DFT results

## orthorhombic Mg2GaSi in Amm2
DFT-HSE06 results
B0: 61 GPa